* TlPuCl5 (space group C2/c): r²SCAN+rVV10 V/N 29 A^3/atom
* Ca2Ag7Zn (space group P-4m2): r²SCAN DOS(E_F) 0.39 per eV per atom